[r2SCAN+rVV10] α-quartz SiO2(0001), fully dehydroxylated, Si–O–Si bridged, etch step (*O)3SiF + HCl(g) → (*O)2SiClF + *OH (HCl breaking the Si-O back bond; once the site has reacted with 1 HF), 1.44 nm² cell: transition-state shift in the cell's outward dipole moment, referenced to the surface before the step = -0.28 e Å, change in outward dipole moment per cell from the initial surface to the adsorbed products = 0.02 e Å
[r2SCAN+rVV10] H-terminated Ge(111) (one H per surface Ge atom), etch step F2(g) → F (on a further Ge) + F (on the site's own Ge), with the surface's Ge-Ge and Ge-Ge (the named bond) parted, and Ge-H formed (the first reaction of F2 near the Ge-Ge back bond of (*Ge)3GeH), 1.25 nm² cell: change in outward dipole moment per cell from the initial surface to the adsorbed products = -0.37 e Å